Crystal & Case & Method & Remark & Areal density of contacts between zirconium in the film and titanium in the electrode [per nm²] & Smallest interatomic separation between film-side Zr and electrode-side Ti [Å] & Average Zr(film)–Ti(electrode) contact distance [Å] \\
\hline
zero-bias junction of FE Hf$_{0.5}$Zr$_{0.5}$O$_2$(001) (Pca2_1) with Ti-terminated TiN(111) on both sides & 8 cation planes thick, ordered alloy, rock-salt TiN strained to fit the film, abrupt single-domain model, polarization counted from cubic fluorite, with 1/2 H added for each outermost cation at its top interface, polarized away from the top interface, at the interface that the polarization points toward & r2SCAN+rVV10 & not checked against measurements; the film became distorted at an interface; the film reconstructed here & 12.6 & 2.87 & 3.30 \\